First-principles data

Crystal; Space group; System; Theory; Calculated band gap Eg [eV]
monoclinic BiYNa2Te4; P2/m; +2% biaxial strain in the (100) plane; DSH; 1.89